hafnium tin platinum selenide (HfSn₂PtSe₈), 2D sheet / DFT-r2SCAN / a 3.787 Å / lattice parameter b 12.90 Å / thickness excluding van der Waals radii 3.176 Å
Ta₂Mo₂SSe₇ (Pm, monoclinic), tellurium substitutional on selenium (Te_Se) (site 4 of 7), 1 in 14 / r²SCAN+D3(BJ) / a 5.855 Å / lattice parameter b 3.381 Å / lattice constant c 12.96 Å / mean distance between the dopant and its 3 nearest neighbours 2.758 Å / ΔV/V (per-atom volumes) 1.991 %